- Si(111) with every top Si atom bearing a single H, etch step (*Si)3SiH + HF(g) + NH3(g) → (*Si)3SiF + H2(g) + NH3(g) (HF replacing H, with NH3 as the proton's relay), 1.15 nm² surface cell: r2SCAN+rVV10 length of the new Si-F bond in the product 1.62 Å
- amorphous SiO2 with 4.1 OH per nm², etch step (*O)3Si(OH) + COF2(g) → (*O)3SiF + COF(OH)(g) (COF2 replacing OH), at a site where one Si atom starts bonded to O at 1.59, O at 1.61, O at 1.64, O at 1.65 Å, 1.45 nm² cell: r2SCAN+rVV10 (remark: one patch of a glass that a learned potential made; one site of one small amorphous model; the surface is metastable, as it has a lower form) length of the new Si-F bond in the product 1.58 Å